Computed values

## Co3Mg2O8 [P63mc]
HSE06 results
calculated least direct gap: 2.30 eV

## FePd6Bi [Fm-3m]
r²SCAN results
elastic constant (C11): 214 GPa
elastic constant (C12): 137 GPa
elastic constant (C44): 74.4 GPa

## Cs2TlPb2F7 [C2/m]
r2SCAN with spin–orbit coupling results
valence spin splitting: 0.00 meV
valence spin splitting coefficient α: 0.00 eV Å
conduction spin splitting: 0.00 meV
conduction spin splitting coefficient α: 0.00 eV Å

## antiperovskite PtFe3N
r²SCAN results
reflectance (450 nm): 51 %
reflectance (550 nm): 48 %
reflectance (633 nm): 50 %
reflectance (650 nm): 51 %

## Ti4Co4Ge7 [I4/mmm]
r²SCAN results
states at the Fermi level: 0.56 per eV per atom

## In5CoYb [P4/mmm]
r²SCAN results
mean Bader basin volume (Yb): 16.7 Å³
mean Bader basin volume (Co): 15.9 Å³
mean Bader basin volume (In): 24.3 Å³

## LaPd2PtGe [I4mm]
r²SCAN results
states at the Fermi level per eV per atom of its element (La 5d): 0.57
states at the Fermi level per eV per atom of its element (La 4f): 0.090
states at the Fermi level per eV per atom of its element (Pd 4d): 0.27
states at the Fermi level per eV per atom of its element (Pt 5d): 0.23
states at the Fermi level per eV per atom of its element (Ge 4s): 0.048
states at the Fermi level per eV per atom of its element (Ge 4p): 0.52

## CoK2FrO2 [I4/mmm]
r²SCAN results
calculated least direct gap: 1.16 eV
calculated band gap with spin-orbit coupling: 1.14 eV

## NaCaLaH6 [P3]
r²SCAN results
energy above hull: 14 meV/atom
cohesive energy: 2.93 eV/atom
density: 3.03 g/cm³

## In2ScBa [P4/mmm]
r²SCAN results
interband ε2 (0.5 eV): 18
interband ε2 (0.75 eV): 13
interband ε2 (1 eV): 16
interband ε2 (1.25 eV): 20
interband ε2 (1.5 eV): 24
interband ε2 (2 eV): 19

## Ti4Zr3As4 [Immm]
r²SCAN results
states at the Fermi level per eV per atom of its element (Zr 4d): 0.48
states at the Fermi level per eV per atom of its element (Ti 3d): 0.94
states at the Fermi level per eV per atom of its element (As 4s): 0.010
states at the Fermi level per eV per atom of its element (As 4p): 0.059

## CsH2Te [Cmcm]
r2SCAN+rVV10 results
reflectance (450 nm): 24 %
reflectance (550 nm): 19 %
reflectance (633 nm): 12 %
reflectance (650 nm): 11 %